interstitial C near the interfaces of SiO2 on 4H-SiC(0001) and (000-1), 0.6 Å into the amorphous SiO2 from interface 2, the C face, (000-1), of 4H-SiC against SiO2, bonded to 1 C + 2 O at charge +2, bonded to 1 C + 1 H + 1 O + 1 Si at charge -2
functional: HISS
remark: one site in one model; one charge is only metastable; includes a wider rearrangement of the stack; the same calculation in HSE06 missed its lab check
transition level above valence band of 4H-SiC (0/-1): 4.01 eV